Relaxed structures from a DFT study of interstitial O at the threading screw (c-type) dislocation in GaN (P63mc)

They can include metastable forms and reference structures, such as a clean host or a free molecule. Learned potentials proposed many of the starting structures, and made any amorphous part.

The defect in the dipole's cell (Ga336N336O, charge -1, net moment 1 μB), relaxed in r2SCAN:
673
Lattice="17.5781 -19.2567 2.5678 20.6375 19.2567 -2.5087 0 0 10.3674" pbc="T T T"
N 15.376 13.302 -1.393
N 16.961 10.536 -1.334
N 23.306 10.569 -1.296
N 24.893 13.333 -1.294
N 20.134 10.554 -1.237
N 18.546 13.311 -1.194
N 21.72 13.326 -1.165
N 20.118 16.084 -0.965
N 23.294 16.094 -1.002
Ga 13.745 8.703 -0.91
Ga 26.501 8.747 -0.875
Ga 15.341 11.458 -0.798
Ga 16.933 8.708 -0.674
Ga 23.315 8.736 -0.651
Ga 24.918 11.483 -0.728
Ga 15.335 5.953 -0.647
Ga 24.887 6.004 -0.641
Ga 20.125 8.723 -0.585
Ga 18.531 11.463 -0.617
Ga 21.725 11.475 -0.594
Ga 16.932 14.21 -0.581
Ga 18.526 5.969 -0.491
Ga 21.71 5.988 -0.484
Ga 20.124 14.217 -0.469
Ga 23.318 14.225 -0.515
N 4.26 3.243 -0.266
Ga 16.935 3.216 -0.31
Ga 23.237 3.249 -0.291
Ga 18.515 16.963 -0.268
Ga 20.105 3.23 -0.248
Ga 21.703 16.967 -0.243
N 32.788 3.216 -0.099
Ga 12.194 0.461 0.024
Ga 15.377 0.467 0.003
Ga 18.555 0.471 0.025
Ga 21.716 0.482 0.047
Ga 24.845 0.507 0.042
N 7.501 3.231 0.053
N 9.264 0.387 0.232
Ga 2.641 2.289 0.211
Ga 17.002 -2.285 0.333
Ga 5.833 2.286 0.343
Ga 34.458 2.259 0.297
Ga 23.372 -2.268 0.408
N 31.196 5.967 0.445
N 28.232 -3.171 0.505
Ga 13.822 -2.286 0.485
Ga 31.195 2.239 0.51
N 9.053 5.952 0.502
Ga 26.541 -2.243 0.644
N 10.617 8.706 0.7
N 29.645 8.732 0.733
Ga 24.973 -5.02 0.799
N 8.948 -3.148 0.773
N 10.738 3.215 0.81
N 29.49 3.226 0.787
Ga 32.852 5.029 0.772
N 7.429 -5.925 0.917
Ga 12.241 -5.027 0.906
Ga 10.633 -2.247 0.937
Ga 9.051 2.384 0.871
Ga 7.395 5.033 0.868
N 28.024 5.988 0.949
N 12.218 5.946 0.978
N 13.787 8.698 1.045
Ga 10.647 -7.775 1.135
Ga 26.566 -7.78 1.088
N 31.37 -3.164 1.147
N 26.469 8.743 1.081
Ga 28.146 -4.995 1.198
Ga 8.984 7.781 1.151
N 15.386 11.441 1.155
N 24.892 11.502 1.227
N 5.815 -3.165 1.309
Ga 29.683 5.064 1.339
N 15.364 5.923 1.31
N 24.876 5.97 1.315
N 16.957 8.689 1.28
N 23.3 8.729 1.303
N 18.549 11.463 1.336
Ga 9.062 -4.988 1.36
N 13.793 3.138 1.447
N 26.406 3.203 1.439
Ga 10.58 5.025 1.393
N 20.129 8.709 1.369
N 21.719 11.483 1.36
N 16.977 14.218 1.371
N 23.308 14.254 1.44
Ga 7.474 -7.771 1.497
Ga 29.736 -7.785 1.451
N 34.524 -3.176 1.5
Ga 29.722 -2.197 1.54
N 18.539 5.937 1.464
N 21.711 5.954 1.47
Ga 12.159 7.789 1.542
N 20.137 14.237 1.484
N 16.958 3.168 1.647
Ga 28.099 7.816 1.56
Ga 31.322 -5.029 1.683
N 7.164 -0.375 1.656
N 28.208 0.357 1.747
N 20.129 3.184 1.708
N 23.29 3.193 1.667
Ga 13.752 10.539 1.651
Ga 26.516 10.573 1.723
N 18.552 16.994 1.685
N 21.718 17.002 1.711
Ga 5.875 -5.032 1.781
N 1.03 -0.409 1.828
N 4.169 -0.391 1.792
N 32.894 -0.386 1.803
Ga 15.34 7.785 1.848
Ga 15.365 13.26 1.837
Ga 7.397 -2.256 1.884
N 36.074 -0.41 1.876
Ga 28.053 2.298 1.888
Ga 13.745 5.029 1.877
Ga 26.502 5.077 1.875
Ga 24.916 7.821 1.872
Ga 16.945 10.53 1.896
Ga 23.327 10.565 1.935
Ga 24.925 13.321 1.935
N 12.246 0.289 1.98
N 15.407 0.395 1.959
N 18.578 0.42 1.981
N 21.759 0.43 2.005
N 24.956 0.429 2.007
Ga 18.536 7.794 2.01
Ga 21.728 7.81 2.021
Ga 20.135 10.549 1.994
Ga 18.541 13.287 2.035
Ga 32.904 -2.291 2.124
N 29.521 -0.273 2.052
Ga 12.225 2.218 2.059
Ga 16.94 5.044 2.113
Ga 23.319 5.068 2.124
Ga 21.73 13.306 2.065
N 18.626 -16.018 2.222
Ga 4.249 -2.28 2.177
N 34.486 2.346 2.243
N 2.634 2.352 2.165
Ga 20.132 5.055 2.188
Ga 23.322 16.059 2.226
N 15.415 -16.019 2.252
N 17.011 -2.336 2.288
N 20.202 -2.324 2.28
Ga 8.805 0.34 2.304
Ga 15.372 2.288 2.33
N 5.813 2.379 2.292
Ga 20.127 16.046 2.263
N 13.833 -2.362 2.437
N 23.405 -2.319 2.368
Ga 18.549 2.301 2.42
Ga 21.727 2.313 2.437
Ga 24.9 2.326 2.361
N 17.009 -13.283 2.471
N 20.22 -13.28 2.493
N 18.611 -5.069 2.491
N 21.809 -5.06 2.546
N 31.283 2.433 2.526
N 13.789 -13.287 2.601
N 18.612 -10.544 2.593
N 17.01 -7.811 2.624
N 20.213 -7.804 2.616
N 15.416 -5.081 2.584
N 26.635 -2.339 2.623
Ga 34.483 0.449 2.633
Ga 2.604 0.463 2.569
Ga 5.719 0.473 2.574
Ga 37.657 0.455 2.63
Ga 31.381 0.553 2.584
N 23.43 -13.286 2.684
N 15.403 -10.551 2.663
N 21.819 -10.542 2.678
Ga 16.999 -0.454 2.713
Ga 20.175 -0.444 2.727
N 32.851 5.128 2.716
Ga 17.024 -16.972 2.763
N 13.809 -7.818 2.786
N 23.413 -7.798 2.76
N 25.006 -5.049 2.756
Ga 13.841 -0.461 2.759
Ga 23.363 -0.428 2.766
Ga 26.572 -0.424 2.788
N 8.966 2.266 2.826
N 7.425 5.06 2.822
N 12.193 -10.541 2.89
N 25.017 -10.548 2.917
N 12.23 -5.093 2.858
N 10.678 -2.424 2.897
Ga 18.611 -14.218 3.032
N 26.601 -7.796 3.044
Ga 18.613 -3.201 2.989
Ga 21.8 -3.187 3.034
Ga 4.211 3.214 2.96
Ga 15.416 -14.224 3.078
Ga 21.797 -14.218 3.133
N 10.606 -7.773 3.092
Ga 15.441 -3.212 3.071
Ga 10.714 -0.538 3.107
Ga 32.929 3.231 3.071
N 9.031 7.767 3.109
Ga 17.017 -11.47 3.215
Ga 20.204 -11.463 3.228
Ga 17.026 -5.962 3.204
Ga 20.208 -5.95 3.188
N 28.199 -5.059 3.157
Ga 24.997 -3.164 3.214
Ga 15.429 -8.722 3.33
Ga 18.614 -8.711 3.25
Ga 21.797 -8.704 3.323
Ga 23.39 -5.94 3.322
N 9.009 -4.993 3.321
Ga 7.381 3.179 3.265
N 29.629 5.085 3.267
Ga 13.824 -11.474 3.359
Ga 23.386 -11.465 3.398
N 29.782 -7.798 3.407
Ga 13.851 -5.978 3.38
Ga 12.3 -3.244 3.364
N 10.627 4.97 3.355
Ga 24.975 -8.708 3.542
N 7.429 -7.753 3.455
N 29.923 -2.468 3.486
N 12.202 7.752 3.5
N 28.062 7.808 3.515
Ga 12.236 -8.711 3.558
Ga 26.557 -5.946 3.617
N 31.411 -5.088 3.631
N 13.787 10.526 3.607
Ga 10.643 -11.472 3.664
Ga 10.654 -5.938 3.723
N 5.844 -4.981 3.739
Ga 28.19 -3.225 3.724
Ga 8.979 5.927 3.727
Ga 31.298 5.954 3.681
N 26.483 10.569 3.678
N 7.431 -2.173 3.843
N 27.967 2.276 3.823
Ga 29.654 3.247 3.827
N 13.793 4.985 3.835
N 26.465 5.054 3.824
N 15.373 7.763 3.804
N 24.89 7.806 3.825
N 16.964 10.531 3.849
N 15.38 13.291 3.79
Ga 9.06 -8.697 3.898
Ga 28.148 -8.71 3.875
Ga 10.57 8.701 3.928
N 20.138 10.549 3.947
N 23.31 10.563 3.889
N 24.895 13.329 3.891
Ga 29.745 -5.964 4.039
Ga 9.079 -3.169 3.978
N 12.242 2.174 4.005
Ga 10.566 3.138 4.003
N 18.549 7.779 3.963
N 21.721 7.795 3.973
Ga 29.704 8.721 3.961
N 18.552 13.302 3.989
N 21.723 13.322 4.019
Ga 7.476 -5.932 4.144
N 32.993 -2.281 4.071
N 4.258 -2.233 4.133
Ga 29.737 -0.662 4.101
N 16.962 5.012 4.067
N 20.135 5.029 4.141
N 23.303 5.045 4.076
Ga 12.152 5.933 4.205
Ga 28.114 5.983 4.188
N 20.122 16.08 4.218
N 23.296 16.092 4.182
N 15.38 2.247 4.284
N 24.887 2.299 4.309
Ga 13.746 8.7 4.274
Ga 26.518 8.731 4.309
Ga 31.387 -3.297 4.389
N 18.554 2.267 4.374
N 21.727 2.28 4.39
Ga 15.344 11.45 4.386
Ga 5.896 -3.177 4.534
N 31.368 0.401 4.521
N 2.656 0.502 4.522
N 5.856 0.535 4.507
Ga 15.34 5.951 4.537
Ga 24.925 5.987 4.546
Ga 16.937 8.703 4.51
Ga 23.326 8.728 4.534
Ga 24.922 11.477 4.456
N 34.516 0.49 4.585
N 37.69 0.494 4.584
Ga 26.545 3.255 4.646
Ga 20.132 8.717 4.599
Ga 18.535 11.456 4.568
Ga 21.728 11.471 4.59
Ga 16.939 14.196 4.603
N 17.03 -16.915 4.716
Ga 34.527 -3.233 4.725
N 13.776 -0.509 4.715
N 16.975 -0.49 4.668
N 20.157 -0.479 4.68
N 23.317 -0.472 4.719
N 26.413 -0.468 4.742
Ga 13.74 3.2 4.67
Ga 18.537 5.965 4.694
Ga 21.73 5.979 4.701
Ga 20.126 14.213 4.715
Ga 23.32 14.222 4.669
N 18.6 -3.224 4.944
Ga 7.51 -0.405 4.896
N 4.267 3.245 4.916
Ga 16.949 3.214 4.875
Ga 20.14 3.227 4.936
Ga 23.328 3.248 4.892
Ga 18.515 16.957 4.914
Ga 21.704 16.965 4.941
N 15.413 -14.168 5.032
N 18.613 -14.169 4.986
N 15.393 -3.231 5.027
N 21.805 -3.218 4.99
Ga 4.263 -0.45 5.027
Ga 28.026 0.543 4.961
N 32.952 3.276 4.983
N 21.808 -14.164 5.086
N 20.213 -5.96 5.142
Ga 1.063 -0.46 5.058
Ga 32.921 -0.523 5.051
Ga 36.094 -0.468 5.109
N 10.467 -0.407 5.087
N 17.012 -11.435 5.168
N 20.214 -11.434 5.181
N 18.613 -8.698 5.203
N 17.007 -5.964 5.158
N 25.018 -3.21 5.174
Ga 12.197 0.461 5.208
Ga 15.382 0.467 5.187
Ga 18.566 0.472 5.209
Ga 21.739 0.486 5.232
Ga 24.89 0.519 5.223
N 7.504 3.232 5.236
N 13.81 -11.428 5.313
N 15.408 -8.698 5.284
N 21.817 -8.7 5.277
N 13.797 -5.961 5.336
N 23.42 -5.959 5.279
N 12.167 -3.207 5.327
Ga 18.616 -16.046 5.448
N 23.413 -11.447 5.352
N 9.266 0.388 5.416
Ga 2.651 2.29 5.393
Ga 15.44 -16.053 5.471
N 12.2 -8.697 5.515
N 25.015 -8.716 5.499
Ga 17.006 -2.283 5.517
Ga 20.195 -2.276 5.507
Ga 31.415 2.185 5.503
Ga 5.838 2.286 5.526
Ga 34.514 2.286 5.491
N 10.608 -11.45 5.622
N 26.616 -5.958 5.576
Ga 23.385 -2.257 5.594
N 31.24 5.965 5.64
Ga 17.016 -13.298 5.7
Ga 20.199 -13.293 5.722
N 10.591 -5.934 5.682
Ga 18.611 -5.033 5.72
N 28.245 -3.179 5.681
Ga 13.824 -2.285 5.669
N 29.769 3.18 5.721
N 9.055 5.952 5.686
Ga 13.835 -13.295 5.833
Ga 18.61 -10.541 5.823
N 28.195 -8.729 5.832
Ga 20.206 -7.784 5.846
Ga 15.426 -5.039 5.815
Ga 21.799 -5.024 5.775
Ga 26.571 -2.223 5.826
Ga 23.38 -13.3 5.91
Ga 15.427 -10.544 5.893
Ga 21.795 -10.539 5.907
N 9.018 -8.696 5.855
Ga 17.02 -7.789 5.854
N 10.619 8.706 5.884
N 29.657 8.728 5.917
Ga 13.833 -7.792 6.016
Ga 23.391 -7.781 5.989
N 29.786 -5.96 5.995
Ga 24.981 -5.01 5.982
N 8.948 -3.148 5.957
N 10.741 3.216 5.994
Ga 32.885 5.002 5.954
Ga 24.979 -10.55 6.145
Ga 12.239 -10.544 6.118
N 7.429 -5.926 6.101
Ga 12.243 -5.025 6.089
Ga 10.634 -2.247 6.121
Ga 9.054 2.384 6.055
Ga 7.397 5.033 6.052
N 28.093 5.942 6.137
N 12.22 5.946 6.162
N 13.789 8.698 6.229
Ga 10.65 -7.772 6.319
Ga 26.566 -7.78 6.271
N 31.377 -3.189 6.323
Ga 8.985 7.781 6.335
N 26.487 8.724 6.262
N 15.388 11.439 6.34
Ga 28.147 -4.999 6.382
N 24.898 11.494 6.41
Ga 9.062 -4.987 6.544
N 5.815 -3.166 6.493
Ga 29.74 4.934 6.492
N 15.367 5.921 6.494
N 24.917 5.941 6.5
N 16.96 8.687 6.464
N 23.314 8.716 6.487
N 18.552 11.461 6.521
N 21.724 11.478 6.544
Ga 29.736 -7.79 6.635
N 13.797 3.138 6.631
N 26.619 3.135 6.603
Ga 10.582 5.025 6.577
N 18.547 5.933 6.648
N 20.136 8.705 6.553
N 16.977 14.218 6.557
N 23.309 14.252 6.623
Ga 7.476 -7.772 6.682
N 34.536 -3.2 6.68
Ga 29.735 -2.237 6.734
N 21.73 5.945 6.655
Ga 12.16 7.789 6.726
Ga 28.122 7.783 6.732
N 20.138 14.236 6.668
N 7.166 -0.375 6.84
N 16.968 3.167 6.831
N 23.357 3.179 6.845
Ga 13.753 10.539 6.835
Ga 31.326 -5.044 6.866
N 28.234 0.304 6.927
N 20.154 3.18 6.891
Ga 26.522 10.559 6.903
N 18.549 16.994 6.87
N 21.716 17.002 6.895
Ga 5.875 -5.033 6.965
N 32.887 -0.459 7
N 1.034 -0.412 7.013
N 4.171 -0.392 6.976
Ga 26.555 5.021 7.04
Ga 15.342 7.784 7.032
Ga 15.366 13.259 7.022
Ga 7.397 -2.256 7.067
N 36.079 -0.418 7.064
N 15.41 0.396 7.142
Ga 13.747 5.029 7.061
Ga 24.934 7.8 7.05
Ga 16.947 10.528 7.08
Ga 23.332 10.557 7.117
Ga 24.927 13.317 7.118
N 29.522 -0.347 7.219
N 12.249 0.289 7.163
N 18.585 0.42 7.164
N 21.773 0.427 7.188
N 24.981 0.408 7.185
Ga 12.228 2.218 7.243
Ga 28.314 2.21 7.203
Ga 18.54 7.792 7.194
Ga 21.736 7.803 7.203
Ga 20.138 10.547 7.177
Ga 18.541 13.287 7.219
Ga 21.731 13.303 7.248
Ga 32.915 -2.324 7.314
N 31.977 2.154 7.272
N 2.649 2.351 7.349
Ga 16.945 5.043 7.296
Ga 23.343 5.054 7.305
N 15.462 -16.014 7.422
N 18.644 -16.015 7.401
Ga 4.25 -2.281 7.361
N 34.591 2.35 7.448
Ga 20.143 5.052 7.371
Ga 20.125 16.046 7.446
Ga 23.32 16.058 7.409
N 17.014 -2.335 7.471
N 20.206 -2.323 7.463
Ga 8.806 0.34 7.488
Ga 15.377 2.288 7.513
Ga 24.997 2.307 7.522
N 5.819 2.378 7.476
N 13.835 -2.361 7.62
N 23.41 -2.319 7.552
Ga 18.561 2.302 7.601
Ga 21.761 2.311 7.613
N 17.02 -13.279 7.654
N 20.225 -13.278 7.676
N 18.612 -5.068 7.674
N 21.811 -5.06 7.729
N 13.81 -13.277 7.791
N 15.41 -10.545 7.847
N 18.616 -10.542 7.776
N 17.012 -7.809 7.808
N 20.215 -7.802 7.8
N 15.417 -5.08 7.768
N 26.644 -2.349 7.804
Ga 34.456 0.445 7.788
Ga 2.606 0.462 7.753
Ga 5.72 0.473 7.758
Ga 37.657 0.454 7.812
Ga 31.284 0.556 7.807
Ga 17.049 -16.97 7.943
N 23.433 -13.285 7.867
N 21.82 -10.542 7.862
N 23.414 -7.798 7.944
N 25.007 -5.051 7.937
Ga 13.843 -0.46 7.942
Ga 17.003 -0.452 7.897
Ga 20.182 -0.442 7.91
N 32.844 5.097 7.927
N 13.811 -7.815 7.97
N 12.231 -5.092 8.041
Ga 23.374 -0.427 7.952
Ga 26.581 -0.432 7.985
N 8.969 2.267 8.01
N 7.426 5.06 8.006
N 12.199 -10.536 8.075
N 25.018 -10.548 8.101
N 10.679 -2.424 8.081
Ga 4.218 3.214 8.145
Ga 18.618 -14.217 8.216
N 26.601 -7.797 8.227
Ga 18.615 -3.199 8.173
Ga 21.803 -3.186 8.217
O 29.963 2.196 8.181
Ga 15.431 -14.223 8.26
Ga 21.801 -14.218 8.317
N 10.607 -7.772 8.276
N 28.199 -5.063 8.341
Ga 15.442 -3.211 8.255
Ga 10.716 -0.538 8.291
Ga 33.015 3.234 8.328
N 9.031 7.768 8.293
Ga 17.021 -11.467 8.398
Ga 20.206 -11.462 8.411
Ga 18.615 -8.71 8.433
Ga 17.027 -5.96 8.388
Ga 20.209 -5.949 8.372
Ga 25.001 -3.166 8.397
Ga 7.383 3.18 8.449
Ga 13.831 -11.469 8.54
Ga 15.431 -8.719 8.514
Ga 21.798 -8.704 8.506
Ga 23.39 -5.94 8.505
N 9.009 -4.994 8.504
Ga 12.301 -3.243 8.548
N 10.626 4.971 8.539
N 29.541 5.053 8.485
Ga 23.387 -11.465 8.582
N 7.432 -7.757 8.639
N 29.783 -7.8 8.592
Ga 13.852 -5.977 8.564
Ga 12.237 -8.711 8.743
Ga 24.975 -8.708 8.726
N 29.921 -2.482 8.687
N 12.201 7.753 8.684
N 28.04 7.829 8.689
Ga 26.556 -5.948 8.801
N 31.413 -5.091 8.816
N 13.787 10.53 8.791
Ga 10.652 -11.484 8.85
Ga 10.654 -5.938 8.906
N 5.844 -4.982 8.923
Ga 28.188 -3.23 8.913
Ga 8.979 5.928 8.91
Ga 31.238 5.914 8.856
N 26.478 10.577 8.859
N 7.43 -2.174 9.026
N 13.79 4.986 9.018
N 26.41 5.047 9.003
N 15.371 7.765 8.987
N 24.878 7.815 9.005
Ga 9.062 -8.703 9.082
Ga 28.148 -8.711 9.058
N 18.544 7.783 9.146
Ga 10.571 8.703 9.111
Ga 29.695 8.716 9.142
Ga 29.746 -5.965 9.222
Ga 9.079 -3.169 9.161
N 12.238 2.175 9.187
N 27.617 2.188 9.17
Ga 10.563 3.138 9.185
N 21.713 7.801 9.155
Ga 7.476 -5.935 9.328
N 32.987 -2.283 9.268
N 4.257 -2.234 9.317
Ga 29.692 -0.662 9.297
Ga 29.162 3.35 9.327
N 16.955 5.014 9.25
N 20.12 5.031 9.324
N 23.274 5.045 9.259
Ga 12.15 5.934 9.388
Ga 28.044 6.025 9.363
N 15.37 2.246 9.466
N 24.726 2.258 9.467
Ga 31.384 -3.3 9.58
N 18.531 2.264 9.554
N 21.666 2.271 9.564
Ga 5.895 -3.178 9.718
N 2.65 0.503 9.706
N 5.853 0.535 9.691
N 31.31 0.431 9.777
N 34.494 0.488 9.752
N 37.677 0.495 9.768
N 17.07 -16.918 9.898
Ga 34.523 -3.23 9.911
N 13.772 -0.511 9.898
N 16.967 -0.492 9.851
N 20.14 -0.485 9.863
N 23.282 -0.489 9.903
N 26.343 -0.528 9.948
Ga 13.734 3.201 9.853
Ga 26.289 3.271 9.874
N 18.594 -3.227 10.128
Ga 7.507 -0.406 10.079
N 15.423 -14.165 10.218
N 18.618 -14.168 10.171
N 15.389 -3.234 10.211
N 21.794 -3.226 10.173
Ga 1.055 -0.458 10.24
Ga 32.89 -0.497 10.199
Ga 4.258 -0.45 10.21
Ga 27.934 0.509 10.154
N 21.811 -14.164 10.271
N 17.004 -5.966 10.342
N 20.209 -5.963 10.326
Ga 36.077 -0.466 10.282
N 10.465 -0.408 10.27
N 17.012 -11.432 10.352
N 20.214 -11.433 10.364
N 18.611 -8.699 10.387
N 24.999 -3.232 10.357
N 13.806 -11.431 10.495
N 23.414 -11.446 10.536
N 15.405 -8.701 10.468
N 21.815 -8.702 10.46
N 13.794 -5.965 10.52
N 23.414 -5.967 10.462
N 12.166 -3.208 10.511
Ga 18.636 -16.046 10.634
Ga 15.498 -16.049 10.664
N 12.194 -8.707 10.7
N 25.015 -8.716 10.683
Ga 20.188 -2.28 10.69
N 10.593 -11.476 10.81
N 26.615 -5.958 10.761
Ga 17.021 -13.293 10.883
Ga 20.202 -13.291 10.906
N 10.589 -5.937 10.866
Ga 18.608 -5.035 10.904
Ga 13.833 -13.293 11.011
Ga 18.61 -10.54 11.006
N 9.016 -8.699 11.039
N 28.196 -8.726 11.016
Ga 17.018 -7.791 11.038
Ga 20.204 -7.785 11.03
Ga 15.423 -5.041 10.998
Ga 21.795 -5.029 10.958
Ga 23.381 -13.299 11.094
Ga 15.424 -10.546 11.076
Ga 21.795 -10.54 11.091
Ga 13.828 -7.797 11.2
Ga 23.389 -7.785 11.173
N 29.786 -5.953 11.179
Ga 12.227 -10.559 11.3
Ga 24.979 -10.55 11.329
